Computed values

silicon (100)-(2×1) with a single hydrogen on each dimer atom, etch step (*Ge)(*Si)(*SiH)SiF + HF(g) + H2O(g) → (*Ge)(*SiH)SiF2 + *SiH + H2O(g) (HF breaking the Si-Si back bond, with H2O as the proton's relay; Ge in place of one of the site's Si neighbours), 1.18 nm² cell | ωB97M-V//r²SCAN+rVV10 (remark: r2SCAN+rVV10 missed its lab check on barriers; a higher saddle may lie on the way; the saddle covers only a later part of the step; the saddle covers only part of the step) | reverse reaction barrier with the products still adsorbed 1.85 eV